{"compound": "PtNiSi2", "space_group": "Pmc21", "system": "+2.4% biaxial strain in the (010) plane", "method": "PBE", "longest distance from Ni to its first shell of neighbours [Å]": 2.860, "strain normal to the (010) plane [%]": -2.381}
{"compound": "trigonal InGa5P3As3", "space_group": "P3m1", "method": "LDA", "remark": "doubtful: the gap is so narrow that the bands may be inverted", "mean electron effective mass [m_e]": 0.02}